{"compound": "Mo8Ti", "space_group": "I4/mmm, #139", "system": "(110) surface plane, slab thickness = 13.3 Å", "method": "HISS", "theoretical electronic band gap [eV]": 0.00}
{"compound": "BeTe2Zn", "space_group": "P-4m2, #115", "system": "neutral H interstitial (H_i), 32-site supercell, all Δμ = 0 relative to the elemental phases", "method": "HSE06", "remark": "doubtful: it includes the strain energy of another functional's geometry", "ΔE_f [eV]": 1.85}
{"compound": "Al2LaZn2", "space_group": "I4/mmm, #139", "method": "r²SCAN", "average DOS within approximately ±0.4 eV of the Fermi level [states/eV per atom]": 0.298}
{"compound": "GeN2Sr", "space_group": "P21/c, #14", "system": "(001) surface plane, slab thickness = 10.5 Å", "method": "r²SCAN", "surface energy σ [J m⁻²]": 1.28}
{"compound": "B4Y", "space_group": "P4/mbm, #127", "system": "(101) surface plane, slab thickness = 6.9 Å", "method": "LDA", "WF [eV]": 4.37, "measured": "B4Y (phase not stated): work function 3.2 eV (1530 to 1890 K, Richardson value, powder cathode on Ta after conditioning, thermionic emission)"}
{"compound": "CK2N2", "space_group": "C2/m, #12", "system": "(100) surface plane, slab thickness = 8.1 Å", "method": "HSE06", "surface energy σ [J m⁻²]": 0.48}
{"compound": "As4NiPdSr2", "space_group": "Amm2, #38", "method": "r²SCAN", "average DOS within approximately ±0.2 eV of the Fermi level [states/eV per atom]": 0.360}
{"compound": "B2 NiAl", "space_group": "Pm-3m", "system": "Cd substituting for Ni, 1 in 16", "method": "LDA", "remark": "doubtful: it includes the strain energy of another functional's geometry", "substitutional energy [eV]": 2.69}